Simulation summary

formula, space group, theory, formation enthalpy [eV per atom]
FrRu2P2 (francium ruthenium phosphide), P4/nmm, r²SCAN, -0.35